Task: estimate the LDA result for Y2Ni2AlGa3 (Cm) (remark: doubtful: it includes the strain energy of another functional's geometry).
Answer: mixing energy relative to YNiGa2 and YNiAl2 in the Cmcm structure -1.652 meV per atom